We ran r2SCAN meta-GGA on the polar Pca2₁ phase of Hf₀.₅Zr₀.₅O₂ with 6.25 cat.% Al and compensating vacancies on 1.56% of O sites (epitaxially strained to the (001) plane of the polar phase at +3% biaxial strain, in its own lowest-energy orientation, single Hf₁₅Zr₁₅Al₂O₆₃ SQS) (remark: not checked against measurements) and found that its shortest edge of the pseudocubic cell is 4.959 Å, its middle edge of the pseudocubic cell is 5.181 Å and its longest edge of the pseudocubic cell is 5.418 Å.

We ran HSE06 hybrid DFT on N-decorated O vacancy near the interface of amorphous Al₂O₃ on amorphous InGa₃Zn₂O₈ (5.2 Å deep in a-Al₂O₃, measured from interface 1) (remark: one site in one model) and found that its net spin moment (charge state +1) is 0.00 μB, its length of the N atom's shortest bond, to O (charge state +1) is 1.56 Å and its intrinsic atomic orbital (IAO) charge of the N atom (charge state +1) is -0.64 e.